DFT results

r2SCAN predicts that a near-interface Si dangling bond with three Si back-bonds at HfO<sub>2</sub>/Si(001) (0.7 Å into the Si from interface 2, the lower (001) face of Si against HfO2, total charge 0, reaction: Si-H → H in one of that atom's back bonds) (remark: one path at one site in one model; the end is hardly a minimum; the products have a lower arrangement; the same calculation in HSE06 missed its lab check) has a reverse energy barrier of 0.03 eV and a reaction energy of 1.21 eV. HSE06-D3(BJ)//r2SCAN+rVV10 gives the etch step (*O)SiF3 + HCl(g) + NH3(g) → *OH + NH3(g) + SiClF3(g) (HCl breaking the last Si-O back bond, with NH3 as the proton's relay; once the site has reacted with 2 HF) on α-cristobalite SiO<sub>2</sub>(101) surface with 4.9 single silanols/nm² (1.63 nm² cell) (remark: r2SCAN+rVV10 missed its lab check on barriers; a higher saddle may lie on the way; the saddle covers only a later part of the step; the saddle covers only part of the step) an E<sub>a</sub>,rev (from an intermediate) of 0.47 eV. HSE06 predicts that a Si₂Ge-back-bonded Ge dangling bond near the interface of SiO<sub>2</sub> with strain-free Si<sub>0.5</sub>Ge<sub>0.5</sub>(001) (0.5 Å into the Si0.5Ge0.5 from interface 2, total charge +1, reaction: Ge-H + H in a bond of the channel → bare Ge + H2) (remark: one path at one site in one model; this method missed its lab check) has a reverse energy barrier of 0.82 eV. rev-vdW-DF2//r2SCAN+rVV10 predicts that the reaction F* + SiF3* → SiF4 (ligand's removal by a reducing agent's fragment; following SiF4 → SiF3* + F*; the grafted Si is bonded to one Al of the surface) on bare Al(111) (1.10 nm² cell) (remark: not checked against measurements; other bonds change too; the reference surface isn't in its lowest form) has a backward barrier from the adsorbed products of 0.25 eV. r2SCAN predicts that an O vacancy near the interface of Al-doped HfO2/SiO2 on Si(001) (0.8 Å into the amorphous SiO2 from interface 2, the first interface of SiO2 with HfO2, total charge 0, reaction: Si-Si + a free H atom → Si• + H-Si, or a bridge of H) (remark: one path at one site in one model; may include a change elsewhere in the stack; not checked against measurements) has a reverse energy barrier of 0.95 eV. HSE06 gives a normal Si-O bond in the near-interface region of the Si<sub>4</sub>O<sub>5</sub>N<sub>2</sub>/Si(001) stack (1.4 Å into the amorphous Si4O5N2 from interface 1, total charge 0, reaction: among the atoms of Si-O + H2, a step that breaks H-H and forms Si-H and O-H) (remark: one path at one site in one model; a more direct path may be much lower; the products have a lower arrangement; not checked against measurements) a reverse energy barrier of 1.20 eV. RPBE//r2SCAN+rVV10 predicts that the reaction SbCl3(g) → SbCl2* + Cl* (dissociative adsorption; SbCl2 goes to the Si rest atom and Cl to the Si adatom) at an adatom and the nearest rest atom (bare Si and bare Si) on clean Si(111)-(2×2) adatom reconstruction (1.54 nm² cell) (remark: r2SCAN+rVV10 missed its lab check on barriers; other bonds change too) has a barrier for the reverse reaction of 1.07 eV. HSE06-D3(BJ)//r2SCAN+rVV10 predicts that the etch step (*Ge)(*Si)(*SiF)GeF + F(g) → (*Ge)(*Si)GeF2 + *SiF• (F• breaking the Ge-Si dimer bond, from the Ge side) on Si<sub>0.5</sub>Ge<sub>0.5</sub>(100)-(2×1), with one F on each dimer atom (at a site where one Ge atom starts bonded to F at 1.74, Si at 2.40, Si at 2.47, Ge at 2.44 Å, 1.22 nm² cell) (remark: this method missed its lab check on barriers; a barrierless path may exist; a lower path may exist; any barrier to the etchant's arrival is left out; its electronic state is in doubt; one random arrangement of the alloy; semilocal DFT tends to lower or remove radicals' barriers; the saddle covers only a later part of the step; the saddle covers only part of the step) has a reverse activation barrier, E<sub>a</sub>,rev of 0.60 eV. r2SCAN predicts that trivalent Ge center back-bonded to two Ge atoms and one O atom near the Ge(001)/GeO<sub>2</sub> interface (0.9 Å into the Ge from interface 1, total charge 0, reaction: among the atoms of Ge-H + HCl, a step that breaks Ge-H and O-H and forms Ge-Cl and H-H) (remark: one path at one site in one model; a more direct path may be much lower; the products have a lower arrangement; not checked against measurements) has a reverse energy barrier of 0.15 eV. RPBE gives a Si3≡Si• dangling bond near the SiO<sub>2</sub>/Si(001) interface, model 3 (0.8 Å into the Si from interface 2, total charge 0, reaction: Si• + HCl → Si-Cl + H) (remark: one path at one site in one model; the released atom ends up bonded, not free; may include a change elsewhere in the stack; not checked against measurements) a reverse energy barrier of 1.02 eV. r2SCAN+rVV10 gives the reaction Hf(NMe2)4 → Hf(NMe2)3* + NMe2* (dissociative adsorption) on Ir(111) surface, no adsorbates or surface termination groups (1.02 nm² cell) (remark: this method missed its lab check on barriers; a higher saddle may lie on the way; crowded by its periodic images; the saddle covers only a later part of the step; the saddle covers only part of the step) a barrier for the reverse reaction of 0.15 eV. HSE06 gives a N3≡Ga• dangling bond near the SiO<sub>2</sub>/GaN polar-face interfaces (0.7 Å into the GaN from interface 1, the Ga face, (0001), of GaN against SiO2, total charge 0, reaction: among the atoms of Ga-H + H′2, a step that breaks Ga-O, Ga-H and H-H and forms Ga-H and H-H) (remark: one path at one site in one model; a more direct path may be much lower; the products have a lower arrangement; not checked against measurements) a reverse energy barrier of 0.30 eV. HSE06 gives V_O near the a-HfO<sub>2</sub>/a-Al<sub>2</sub>O<sub>3</sub> interface (5.0 Å into the amorphous Al2O3 from interface 1, total charge +2, reaction: H in the O vacancy + H on a nearby anion → the vacancy + H2) (remark: one path at one site in one model; the vacancy has moved by the end; not checked against measurements) a reverse energy barrier of 0.31 eV and a reaction energy of 0.95 eV. rev-vdW-DF2//r2SCAN+rVV10 predicts that the reaction H2O(g) + H* → OH* + H2(g) (exchange with a surface group; the molecule's H atom bonds to the surface group's H atom, and the rest of the molecule stays on the surface) at a surface Al atom on H-terminated AlN(0001) (H on three top atoms in four, 1.00 nm² cell) (remark: not checked against measurements; a higher saddle may lie on the way; the saddle covers only a later part of the step; the saddle covers only part of the step; the saddle may be that of another motion) has a backward barrier from the adsorbed products of 0.10 eV. rev-vdW-DF2//r2SCAN+rVV10 predicts that the etch step (*N)2(*NH)Si(OH) + H2O(g) + NH3(g) → (*N)2Si(OH)2···*NH2 + NH3(g) (H2O adding across the Si-N back bond (to *NH), with NH3 as the proton's relay) on (0001)-oriented β-Si<sub>3</sub>N<sub>4</sub> covered by NH<sub>2</sub> and NH species at respective areal densities of 6.0 and 6.0 per nm² (1.50 nm² cell) (remark: r2SCAN+rVV10 missed its lab check on barriers; a higher saddle may lie on the way; a lower path may exist; the saddle covers only a later part of the step; the saddle covers only part of the step) has a backward barrier from the surface-bound products of 0.95 eV. r2SCAN+rVV10 predicts that the etch step *Ti + *OH + HCl(g) → *Ti-Cl + H2O(g) (HCl turning OH into H2O; once the site has reacted with 1 HCl) on pristine (001) facet of anatase TiO<sub>2</sub> (1.28 nm² cell) (remark: not checked against measurements; a higher saddle may lie on the way; a lower path may exist; a spin crossing wasn't calculated; other bonds change too; the path doesn't form the gaseous product; the saddle covers only a later part of the step; the saddle covers only part of the step; the surface is metastable, as it has a lower form) has a backward barrier from the adsorbed product state of 1.89 eV. r2SCAN+rVV10 predicts that the reaction NH3(g) + CH3* → NH2* + CH4(g) (exchange with a surface group; the molecule's H atom bonds to the surface group's C atom, and the rest of the molecule stays on the surface) at a surface Ga atom on otherwise unpassivated In<sub>0.25</sub>Ga<sub>0.75</sub>N(10-10) surface (a neighbouring N bears H, 1.39 nm² cell) (remark: not checked against measurements; a higher saddle may lie on the way; one random arrangement of the alloy; the barrier may be largely the molecule's release from another site; the saddle covers only a later part of the step; the saddle covers only part of the step) has a backward barrier from the adsorbed products of 0.60 eV. HSE06-D3(BJ)//r2SCAN+rVV10 predicts that the reaction SiCl3* + H* → SiCl2* + HCl(g) (elimination from an adsorbed fragment; the group's Cl leaves with the other site's H) at two bonded surface atoms (Ge-SiCl3 and Ge-H) on H-covered Ge(110) surface, apart from the reacting sites (1.36 nm² cell) (remark: not checked against measurements; a state with two lone dangling bonds may have a lower, spin-polarized form; other bonds change too) has a backward barrier from the adsorbed products of 0.47 eV. r2SCAN predicts that a C dangling bond (three Si back bonds) near the interface of SiO<sub>2</sub> with the polar faces of 4H-SiC (0.8 Å into the 4H-SiC from interface 2, the C face, (000-1), of 4H-SiC against SiO2, total charge 0, reaction: C• + H2S → C-SH + H) (remark: one path at one site in one model; the bonds that change differ from those named; the end is hardly a minimum; not checked against measurements) has a reverse energy barrier of 0.00 eV and a reaction energy of 2.32 eV. r2SCAN gives a Ga dangling bond back-bonded to three As atoms near the Al<sub>2</sub>O<sub>3</sub>/In<sub>0.5</sub>Ga<sub>0.5</sub>As(110) interface (1.2 Å into the In0.5Ga0.5As from interface 1, the upper (110) face of In0.5Ga0.5As against Al2O3, total charge 0, reaction: Ga-H → bare Ga + H in a nearby bond) (remark: one path at one site in one model; the bonds that change differ from those named; an end point may not be fully relaxed; the path dips below its end; not checked against measurements) a reverse energy barrier of 0.32 eV and a reaction energy of 1.11 eV. r2SCAN+rVV10 gives the reaction SiCl4 → SiCl3* + Cl* (dissociative adsorption) on bare Ta(110) (1.23 nm² cell) (remark: this method missed its lab check on barriers; other bonds change too) a barrier for the reverse reaction of 6.96 eV. RPBE//r2SCAN+rVV10 gives the etch step (*Br)2(*O)2HfBr2 → the surface without it + HfBr4(g) (HfBr4 leaving; once the site has reacted with 4 HBr) on clean amorphous HfO<sub>2</sub> surface (1.19 nm² cell) (remark: not checked against measurements; a lower path may exist; it's only for a move to another site; one patch of a glass that a learned potential made; the saddle may be that of another motion) a reverse activation barrier relative to an intermediate of 1.15 eV. HSE06 gives a single oxygen vacancy near the interface between (100)-oriented orthorhombic HfO<sub>2</sub> and the amorphous SiO<sub>2</sub> beneath it (1.9 Å into the amorphous SiO2 from interface 1, total charge 0, reaction: Si-Si + H2 → Si-H + H-Si) (remark: one path at one site in one model; may include a change elsewhere in the stack; the products have a lower arrangement; not checked against measurements) a reverse energy barrier of 2.05 eV and a reaction energy of 0.37 eV. r2SCAN+rVV10 gives the etch step *GaF3 + HCl(g) → *GaF3-Cl + H (on 1 O), where Cl is shared with Ga (HCl splitting its H-Cl bond) on fluorinated β-Ga<sub>2</sub>O<sub>3</sub>(010) with surface densities of 2.9 nm⁻² terminal F and 8.7 nm⁻² bridging F (1.37 nm² cell) (remark: not checked against measurements; other bonds change too; the product isn't quite the equation's; the surface is metastable, as it has a lower form) a reverse activation barrier of 1.72 eV. ωB97M-V//r2SCAN+rVV10 gives the etch step *GaCl + Cl2(g) → *GaCl-Cl + Cl (on 1 N), where Cl is shared with Ga (Cl2 splitting its Cl-Cl bond; once the site has reacted with 1 Cl2) on bare GaN(10-10) (0.99 nm² cell) (remark: not checked against measurements; a barrierless path may exist; a higher saddle may lie on the way; a lower path may exist; other bonds change too; the product is barely a minimum; the product isn't quite the equation's; the saddle covers only a later part of the step; the saddle covers only part of the step) a reverse activation barrier, E<sub>a</sub>,rev of 0.04 eV. HSE06-D3(BJ)//r2SCAN+rVV10 gives the reaction H2 → H* + H* (dissociative adsorption) on bare wurtzite ZnO(10-10) (1.34 nm² cell) (remark: r2SCAN+rVV10 missed its lab check on barriers; a product with both H on O may be much lower) an activation energy of the backward reaction of 0.42 eV. r2SCAN+rVV10 predicts that a Si dangling bond (backed by two Si and one Ge, a centre of the Pb family) near the interface of SiO<sub>2</sub> on Si<sub>0.75</sub>Ge<sub>0.25</sub>(001) strained to the silicon lattice (0.9 Å into the Si0.75Ge0.25 from interface 1, total charge 0, reaction: Si-F + H2O → Si-OH + HF) (remark: one path at one site in one model; not checked against measurements) has a reverse energy barrier of 0.92 eV.